{"compound": "rhombohedral nickel trifluoride", "space_group": "R-3c", "method": "r²SCAN", "crystallographic density Dx [g cm⁻³]": 4.510, "mean Ni-site bond distance (CN = 6) [Å]": 1.858}
{"compound": "HfZrSe3Te", "space_group": "P3m1", "method": "rVV10", "V/N [Å^3/atom]": 27.2}
{"compound": "Sc2FeRu", "space_group": "P4/mmm", "method": "PBEsol", "crystallographic density Dx [g cm⁻³]": 6.623, "mean nearest-neighbor separation [Å]": 2.719, "average bond length from Fe to its 8 closest atoms [Å]": 2.719, "average bond length from Ru to its 8 closest atoms [Å]": 2.719}
{"compound": "WNbSSe3", "space_group": "P3m1", "method": "HSE06+D3(BJ)", "near-Fermi-level density of states (DOS, window half-width ≈ 0.2 eV) [states/eV per atom]": 0.336}
{"compound": "AlWSe4", "space_group": "Cmmm", "method": "PET-OMAD-S (machine-learned potential)", "V/N [Å^3/atom]": 21.9}
{"compound": "Fe5Hf", "space_group": "Cmmm", "method": "SevenNet-0 (machine-learned potential)", "remark": "doubtful: it relaxed to a cell whose proportions differ from the given one's by over 8%", "VRH shear modulus G [GPa]": 25.69, "Young's modulus E in the Hill approximation [GPa]": 72.40, "VRH Poisson's ratio": 0.409, "polycrystalline longitudinal sound velocity [km/s]": 4.124, "polycrystalline shear wave velocity [km/s]": 1.616, "ΘD (elastic) [K]": 232.7}
{"compound": "Bi2Sr2O7", "space_group": "Imma", "system": "under biaxial strain of -1% in the (010) plane", "method": "M08-SO", "calculated Eg^dir [eV]": 4.397}
{"compound": "platinum silicide", "space_group": "Pm-3m", "system": "keeping the RuSi lattice", "method": "LDA", "near-Fermi-level density of states (DOS, window half-width ≈ 0.2 eV) [states/eV per atom]": 0.262, "mean Fermi velocity ⟨vF⟩ [10⁵ m/s]": 11.35}